{"compound": "Nb4Ni5Si3", "space_group": "P2_1/m", "method": "r²SCAN", "density [g/cm³]": 8.02, "cohesive energy [eV/atom]": 5.89, "states at Fermi level [per eV per atom]": 0.729}
{"compound": "La3Cr2N6", "space_group": "I4/mmm", "method": "r²SCAN", "density [g/cm³]": 6.77, "energy above competing phases [meV/atom]": 111, "cohesive energy [eV/atom]": 5.51, "states at Fermi level [per eV per atom]": 0.37}
{"compound": "Zr9C", "space_group": "P-3m1", "method": "r²SCAN", "density [g/cm³]": 6.37, "energy above competing phases [meV/atom]": 24, "cohesive energy [eV/atom]": 6.08, "states at Fermi level [per eV per atom]": 0.63}
{"compound": "CaTi2Te5", "space_group": "C2/m", "method": "r²SCAN", "density [g/cm³]": 5.44, "energy above competing phases [meV/atom]": 43, "states at Fermi level [per eV per atom]": 0.37}
{"compound": "CaMgSe2", "space_group": "R-3m", "method": "r2SCAN+rVV10", "density [g/cm³]": 4.02, "energy above competing phases [meV/atom]": 20, "cohesive energy [eV/atom]": 4.24}
{"compound": "HfCo2Be", "space_group": "Fm-3m", "method": "r²SCAN", "density [g/cm³]": 10.32, "energy above competing phases [meV/atom]": 155, "cohesive energy [eV/atom]": 5.10, "states at Fermi level [per eV per atom]": 0.30}
{"compound": "AlGeSe", "space_group": "P-3m1", "method": "r2SCAN+rVV10", "density [g/cm³]": 4.09, "energy above competing phases [meV/atom]": 11, "cohesive energy [eV/atom]": 4.08}
{"compound": "Bi2Se3", "space_group": "P2_1/c", "method": "r2SCAN+rVV10", "density [g/cm³]": 7.33, "energy above competing phases [meV/atom]": 51, "cohesive energy [eV/atom]": 3.03, "lab value": "Bi2Se3 (R-3m): cohesive energy = 2.62 eV per atom (heats of formation); Bi2Se3 (hexagonal, R-3m): density = 7.5 g/cm³ (298 K)"}
{"compound": "Cr2O3", "space_group": "Ia-3", "method": "r2SCAN+U", "density [g/cm³]": 5.03, "lab value": "Cr2O3 (corundum, R-3c): density = 5.21 g/cm³"}
{"compound": "GaTiN", "space_group": "Pmmn", "system": "treated as non-magnetic", "method": "r²SCAN", "density [g/cm³]": 5.68, "cohesive energy [eV/atom]": 5.35, "states at Fermi level [per eV per atom]": 0.379}
{"compound": "Ca3Ag4Au3", "space_group": "P2_1/m", "method": "r²SCAN", "density [g/cm³]": 8.65, "energy above competing phases [meV/atom]": 11, "cohesive energy [eV/atom]": 3.31, "states at Fermi level [per eV per atom]": 0.35}
{"compound": "LiWSbO6", "space_group": "Pbcn", "method": "r²SCAN", "density [g/cm³]": 6.64, "energy above competing phases [meV/atom]": -5, "cohesive energy [eV/atom]": 5.30}
{"compound": "MoC", "space_group": "P42mc", "method": "r²SCAN", "density [g/cm³]": 8.67, "energy above competing phases [meV/atom]": 21, "cohesive energy [eV/atom]": 6.76, "states at Fermi level [per eV per atom]": 0.17, "lab value": "MoC (phase not stated): density = 8.5 g/cm³ (pycnometry)"}
{"compound": "BaYZr2O5N", "space_group": "P1", "method": "r²SCAN", "density [g/cm³]": 5.85, "energy above competing phases [meV/atom]": 104, "cohesive energy [eV/atom]": 6.93}
{"compound": "LiCuMgCrO4", "space_group": "Cm", "method": "r2SCAN+U", "density [g/cm³]": 4.84, "energy above competing phases [meV/atom]": 59}
{"compound": "Sc5Co4Pd6Al4Sb", "space_group": "I-4", "method": "r²SCAN", "density [g/cm³]": 7.12, "energy above competing phases [meV/atom]": 69, "cohesive energy [eV/atom]": 4.76, "states at Fermi level [per eV per atom]": 0.39}